Simulation summary

When monolayer WSe2 on Mg(0001) is calculated with r2SCAN+rVV10, the rigid work of separation is 0.335 J/m2, the interface distance d is 3.153 Å, the work function Φ of the contact is 3.945 eV and the ΔE_vac on adding the sheet is 0.202 eV.